First-principles data

With ωB97M-V//ωB97X-D3(BJ), we obtain for formation of separated Co(CO)2(NO)⁻ and NH3 from the weakly bound fragment complex Co(CO)2(NO)(NH3)⁻ in the gas phase (remark: not checked against measurements; spin-contaminated) a dissociation energy at 0 K of 0.21 eV. Calculations on solute Nb atoms in Ti2N (No. 136) (chemical potentials bounded by the elemental phases or spontaneous vacancy formation, competing compounds not considered) with PBEsol on r2SCAN geometries (remark: the same calculation in r2SCAN missed its lab check) yield an equilibrium activation energy of diffusion by Ti vacancies, from its most stable site (Ti-rich) of 6.76 eV and an equilibrium activation energy of diffusion by Ti vacancies, from its most stable site (N-rich) of 4.55 eV. Calculations on a Zn atom (bonded to 3 O; to 4 O without the defect; 2.44 Å from the defect) at an O vacancy (charge 0; the missing O was bonded to 2 Ga and 2 Zn; nearest metals Ga at 1.2 Å, Ga at 1.6 Å, Zn at 2.4 Å, Zn at 2.4 Å and Zn at 3.4 Å) in amorphous Ga-Zn mixed oxide with a molar Ga-to-Zn ratio of 1:1 with LAK on r2SCAN geometries (remark: such values missed their lab check; a learned potential made the glass) yield a quadrupole coupling C_Q of ⁶⁷Zn of 51.9 MHz. Calculations on an ordered monolayer of the thiol C12H23F3S (R-SH → RS* + H*, R = 12,12,12-trifluorododecyl, H* on a surface anion) on bare (10-10)-oriented AlN surface (2.59 molecules per square nanometre, with 2 in the computational cell) with rev-vdW-DF2 yield a number of gauche bonds in the tails of 0 per cell, a mean number of bonds to the surface of 2 per molecule and a mean bond length from the molecule's S to the surface's Al of 2.47 Å. Calculations on a surface Ti atom (bonded to 5 O, and to O of the adsorbate; 0.9 Å below the adsorbate-free surface's top heavy atom; one of 2 alike) beside intact adsorbed acetylacetone (enol) on clean anatase TiO2(101) (surface coverage 0.86 nm⁻²) with r2SCAN ΔSCF on r2SCAN+rVV10 geometries (remark: less sure for a transition metal in a compound) yield an initial-state part of the Ti 2p3/2 shift (relative to the substrate's own line) of -0.36 eV. Calculations on the short-circuited TiN(111)/Pca2_1-HfO2(001)/TiN(111) heterostructure with each electrode terminated by its Ti plane (8 cation planes thick, rock-salt TiN strained to fit the film, abrupt single-domain model, polarization counted from cubic fluorite, with 1/2 F added for each outermost cation at its top interface, polarized toward the top interface) with r2SCAN+rVV10 (remark: the same calculation in HSE06 missed its lab check) yield an electron barrier (interface that the polarization points away from) of 1.07 eV, an electron barrier (interface that the polarization points toward) of 0.77 eV, a hole barrier (interface that the polarization points away from) of 3.88 eV and a hole barrier (interface that the polarization points toward) of 4.18 eV. With r2SCAN+rVV10, we obtain for the reaction Cu* + dmpe(g) → Cu(dmpe)* (dmpe = 1,2-bis(dimethylphosphino)ethane) at a top Cu atom (originally bonded to 3 Cl) on CuCl(110) surface (1.60 nm² surface cell) (remark: not checked against measurements; the whole slab distorted, so it may not be the real surface) a reaction energy of the ligand's uptake of -2.66 eV. With HSE06+rVV10 on r2SCAN+rVV10 geometries, we obtain for one Mn atom on free-standing pristine monolayer 1H-WSe2, at 6% biaxial tension (where it lands, in a periodic sheet of 81 atoms) (remark: the spin state depends on the k-mesh) a highest filled level relative to the vacuum (on the atom's side) of -4.64 eV and a lowest empty level relative to the vacuum (on the atom's side) of -4.34 eV. Calculations on gaseous RhCp(vtms)(CO) (name: carbonyl(cyclopentadienyl)(vinyltrimethylsilane)rhodium) with binary-encounter-Bethe (BEB) theory on G0W0 levels//ωB97X-D3(BJ) (remark: not checked against measurements) yield an electron-impact ionization rate coefficient (Maxwellian electrons, kT = 2 eV) of 1.7e-15 m³/s, an electron-impact ionization rate coefficient (Maxwellian electrons, kT = 3 eV) of 1.1e-14 m³/s, an electron-impact ionization rate coefficient (Maxwellian electrons, kT = 5 eV) of 6.3e-14 m³/s and an electron-impact ionization rate coefficient (Maxwellian electrons, kT = 10 eV) of 3e-13 m³/s. Calculations on the aluminum–vacancy complex (Al_Y–V_O) in cubic Y2O3 (No. 206) (charge -1, spin 1/2, on the Y site with 6 O at a mean 2.28 Å, about C1 symmetry, nucleus: Y with 5 O at 2.15 to 2.37 Å, 3.62 Å from the atom with the most spin) with HSE06 (remark: hardly checked against measurements for such a metal; the orbital term is left out, and may be large; the isotropic part lacks core polarization) yield a principal ⁸⁹Y hyperfine value (smallest in size) of -22.7 MHz, a principal ⁸⁹Y hyperfine value (middle in size) of -23.5 MHz and a principal ⁸⁹Y hyperfine value (largest in size) of -32.1 MHz. With DD-PBE0 on r2SCAN geometries, we obtain for Ir_i in amorphous Ta3N5 (charge state +3, EF at midgap, averaged over the lowest-energy site of each cell) (remark: not checked against measurements; a learned potential made the glass) a solution energy (against a free Ir atom) of -7.05 eV. With ωB97M-V/SMD//B3LYP-D4 with no outer waters, we obtain for [As(PO4)(OH)2]2− in water (trigonal pyramidal, singlet, ligand bound by 1 phosphoryl O; ligand, in any protonation state: phosphate) a HOMO energy of -9.191 eV, a LUMO energy (may be a diffuse state) of 1.230 eV, a continuum solvation energy of -889.1 kJ/mol and a dipole moment (about the center of mass) of 14.42 D. Calculations on Mg on Si's site next to interstitial H in 4H-SiC (P63mc) (in its lowest form at each charge) with HSE06 (remark: not checked against measurements) yield a change in formation energy at a hydrostatic volume change of -1.5% (charge +1, Fermi level at the valence band top) of 199 meV, a change in formation energy at a hydrostatic volume change of +1.5% (charge +1, Fermi level at the valence band top) of -197 meV, a change in formation energy at -2% biaxial strain in the (001) plane (charge +1, Fermi level at the valence band top) of 581 meV, a change in formation energy at +2% biaxial strain in the (001) plane (charge +1, Fermi level at the valence band top) of -445 meV, a change in formation energy at -1% strain under uniaxial stress along [100] in the most favourable orientation (charge +1, Fermi level at the valence band top) of 158 meV and a change in formation energy at +1% strain under uniaxial stress along [100] in the most favourable orientation (charge +1, Fermi level at the valence band top) of -74 meV. Calculations on the reaction Cu(P(CH3)3)(Cp)* + O* → Cu(P(CH3)3)* + cyclo[CH(O)CHCHCHCH]* on Cu(111) with harmonic transition-state theory on RPBE//rev-vdW-DF2 (remark: only an estimate, as no saddle converged) yield a log10 of the forward rate constant in s⁻¹ (200 °C, per site at unit coverages) of 8.9, a log10 of the forward rate constant in s⁻¹ (300 °C, per site at unit coverages) of 9.5, a log10 of the forward rate constant in s⁻¹ (400 °C, per site at unit coverages) of 9.8 and a log10 of the backward rate constant in s⁻¹ (300 °C, per site at unit coverages) of 12.6. Calculations on a C atom (in C3H9Si; bonded to 3 H and Si; C-Si 1.88 Å) of reacted SiMe3Cl (split into C3H9Si (on O) and Cl (on Sn)) on SnO2(110) (rutile, clean surface) (surface coverage 0.78 nm⁻²) with HSE06 ΔSCF on r2SCAN+rVV10 geometries (remark: its lab check passed, but had no case like this; other products may be lower) yield a core-level C 1s binding energy (from the vacuum level of the adsorbate-free surface, calibrated to one measured line) of 290.22 eV. Calculations on an In atom (with a share of the trapped electrons; neighbours O at 2.14, 2.15 and 2.20 Å; nearest metal Zn at 2.58 Å; 1.81 Å from the defect) at an O vacancy (charge 0; the missing O was bonded to 2 In and 2 Zn; nearest metals In at 1.8 Å, Zn at 1.8 Å, Zn at 2.5 Å, In at 2.7 Å and Zn at 3.1 Å) in amorphous In-Zn mixed oxide with a molar In-to-Zn ratio of 1:2 with r²SCAN (remark: such values missed their lab check, which had only other elements; a learned potential made the glass) yield a quadrupole coupling C_Q of ¹¹⁵In of 410 MHz and a field-gradient asymmetry η of 0.45. Calculations on the gas-phase oxidative addition of CH4 to Ru(CH2CHCHCH2)(CO)2 to form RuH(CH2CHCHCH2)(CH3)(CO)2 with CCSD(T)//ωB97X-D3(BJ) (remark: the same calculation in ωB97M-V missed its lab check on transition metals' reaction enthalpies; a species has a lower, rearranged form; the path may end in a higher isomer of the product) yield a reaction enthalpy at 298 K of 26.0 kJ/mol. Calculations on an O atom (neighbours Ga at 1.81 Å (which has 4 O), Zn at 1.99 Å (4 O), In at 2.17 Å (5 O); 2.47 Å from the defect) at an O vacancy (charge +2; the missing O was bonded to 2 In, 1 Ga and 1 Zn; nearest metals Zn at 2.3 Å, In at 2.5 Å, In at 2.7 Å, Ga at 2.9 Å and In at 3.1 Å) in amorphous oxide with a metal composition of In:Ga:Zn = 3:1:1 with LAK ΔSCF on r2SCAN geometries (remark: not checked against measurements; a learned potential made the glass; without the cell's charged background, about 0.2 eV higher per unit of positive charge) yield a core-level O 1s binding-energy shift (relative to its element's mean in the defect-free film) of 0.33 eV. With rev-vdW-DF2, we obtain for an adlayer of acac on Al/Cu-terminated θ-CuAl2(101) (1.88 nm² cell, acac: acetylacetonate) (remark: not checked against measurements) a mean formation energy per adsorbate (0.5 per nm², against CH4(g), H2O(g) and H2(g)) of 3.35 eV, a mean formation energy per adsorbate (1.1 per nm², against CH4(g), H2O(g) and H2(g)) of 3.37 eV, a mean formation energy per adsorbate (1.6 per nm², against CH4(g), H2O(g) and H2(g)) of 3.40 eV, a mean formation energy per adsorbate (2.1 per nm², against CH4(g), H2O(g) and H2(g)) of 3.44 eV and a mean formation energy per adsorbate (3.2 per nm², against CH4(g), H2O(g) and H2(g)) of 3.63 eV. Calculations on an α-In2Se3-type monolayer of Al2SSe2 (Se-Al-S-Al-Se from the bottom) (in a form that is polar, but stacked as AbBaC, on its own relaxed lattice) with r2SCAN+rVV10 (remark: not checked against measurements) yield an energy relative to the polar form of 7.78 meV per 5-atom cell. With r²SCAN, we obtain for substitutional palladium in Ge (at the measured lattice, charge -2, atom: Ge with 1 Pd at 2.38 Å and 3 Ge at 2.43 to 2.46 Å, 2.4 Å from the defect) (remark: the ground state's spin is unsure) a Bader charge of Ge (ground state) of 0.12 e and a change in the Bader charge of Ge (from the perfect crystal) of 0.12 e. Calculations on H abstraction from CH3CH2I* forming CH3CHI* and H* on Rh(111) functionalized with 1.9 acac per nm² (1.57 nm² cell, acac: acetylacetonate) with RPBE//rev-vdW-DF2 yield a reverse activation barrier from the separately adsorbed products of 0.76 eV. With r2SCAN with half a core hole, we obtain for an O atom (neighbours Zn at 1.96 Å (which has 4 O), Zn at 1.96 Å (4 O), Zn at 2.00 Å (4 O), Zn at 2.08 Å (5 O)) in amorphous In-Zn oxide (In:Zn = 1:5) (defect-free, quenched sample 5, 1 eV broadening, energy scale calibrated to ZnO's measured peak) (remark: not checked against measurements; a learned potential made the glass) a peak cross-section of the O K-edge absorption (1st of 2 peaks) of 1.43 Mb and a peak cross-section of the O K-edge absorption (2nd of 2 peaks) of 0.62 Mb. With r2SCAN+rVV10, we obtain for a bilayer of GaSe-type Ga2SeTe (Se-Ga-Ga-Te from the bottom) in AbbA BccB stacking (stacking written from the bottom layer up, anion sites capitalized) an interlayer spacing between the facing atomic planes of 3.400 Å, an interlayer shear mode of rigid layers of 12.9 cm-1 and an interlayer breathing mode of rigid layers of 22.6 cm-1. With BEEF-vdW on rev-vdW-DF2 geometries, we obtain for an ordered monolayer of the carboxylic acid C19H38O2 (R-COOH → RCOO* + H*, R = octadecyl, H* on a surface anion) on pristine α-Al2O3(1-102) (4.11 molecules per square nanometre, with 1 in the computational cell) (remark: this kind of calculation missed its lab check; such changes were mostly too negative) a change in work function on coating (the step in the vacuum level, with no band bending) of -1.29 eV. Calculations on transition state 1 in the aqueous-phase Zr–O scission of the ZrO2 model cluster Zr(OH)3-OZr(OH)3 by HF (4 further explicit waters, etchant at 1 mol/L, a path on which the metal first binds the new group; at this point: Zr-F forms) with B3LYP-D4/C-PCM yield a Zr-O distance (bond to the leaving group) of 2.007 Å, a magnitude of the imaginary frequency of 103 cm-1, a Zr-F distance (forming bond) of 3.030 Å and an angle between the forming bond and the bond to the leaving group of 78 degrees. Calculations on a 3R-like MoSi2N4 homobilayer with the stacking sequence AbBcBbA BcCaCcB (under +2% biaxial strain, stacking listed bottom to top, anions in uppercase) with rev-vdW-DF2 (remark: not checked against measurements) yield a valence band maximum relative to the vacuum above of -5.233 eV and a conduction band minimum relative to the vacuum above of -4.082 eV. Calculations on Sn impurity at the coincidence-matched Ru(0001)/bilayer-graphene heterointerface (one solute in every 0.82 nm², 13:16 surface cells coincident, 13.9° twist, graphene lattice strained by -1% and -1%) with r2SCAN+rVV10 (remark: the same calculation in r2SCAN missed its lab check; an idealized interface, with no sites tried inside the graphene) yield a Rice-Wang change in the work of separation per solute atom (negative if embrittling) (solute on the Ru fracture surface) of -0.97 eV and a change in the work of separation per area (solute on the Ru fracture surface) of -0.19 J/m². With r2SCAN on HSE06 geometries, we obtain for an osmium-on-indium substitution in c-In2O3 (charge +3, spin 1, on the In site with 6 O at a mean 2.19 Å, about C2 symmetry, nucleus: In with 6 O at 2.13 to 2.41 Å, 3.43 Å from the atom with the most spin, mean of 2 alike) a quadrupole coupling eQVzz/h of ¹¹⁵In of 193 MHz and a net spin on the atom (in its Voronoi cell) of 0.008 electrons. With r2SCAN ΔSCF on r2SCAN+rVV10 geometries, we obtain for a surface Zr atom (bonded to 6 O, and to O of the adsorbate; 1.3 Å below the adsorbate-free surface's top heavy atom) beside intact adsorbed H2O2 on hydroxylated monoclinic ZrO2 (-111) facet with 4.5 μ-OH groups per nm² (surface coverage 0.75 nm⁻²) (remark: its lab check passed, but had no case like this; at best metastable, as a reacted form is lower; a bond of the surface opens; less sure for a transition metal in a compound) a core-level Zr 3d5/2 binding-energy shift (relative to the substrate's own line) of 0.32 eV, an initial-state part of the Zr 3d5/2 shift (relative to the substrate's own line) of 0.22 eV and a final-state (screening) part of the Zr 3d5/2 shift (relative to the substrate's own line) of 0.10 eV. Calculations on an ordered monolayer of the phosphonic acid C6H6F9O3P (R-PO(OH)2 → RPO3H* + ½ H2, R = 1H,1H,2H,2H-perfluorohexyl) on adsorbate-free Co(0001) surface with optB88-vdW on rev-vdW-DF2 geometries (remark: this kind of calculation missed its lab check) yield a packing density with the lowest energy per molecule (out of 2.72, 3.17 and 3.81) of 3.81 molecules/nm². Calculations on the reaction O-Hf(OiPr)3* → O-Hf(OH)(OiPr)2* + MeCH=CH2 (alkene elimination; following O-H* + Hf(OiPr)4 → O-Hf(OiPr)3* + iPrOH; the grafted Hf is bonded to one O and one OH of the surface) on hydroxylated α-cristobalite SiO2(101) (single silanols, 4.9 OH/nm²) (1.63 nm² supercell) with r2SCAN+rVV10 yield a highest occupied level of the slab (before the step, relative to vacuum) of -6.50 eV, a lowest unoccupied level of the slab (before the step, relative to vacuum) of -1.33 eV, a highest occupied level of the slab (after the step, with any gaseous product gone, relative to vacuum) of -6.41 eV and a lowest unoccupied level of the slab (after the step, with any gaseous product gone, relative to vacuum) of -1.40 eV.